Calculated properties

1. TaGeSi [I4mm], +2% uniaxial strain along [110]: GGA-PBE volume 16 Å³ per atom
2. PbSi5Ge6 [Cm]: r2SCAN meta-GGA volume 23 Å³ per atom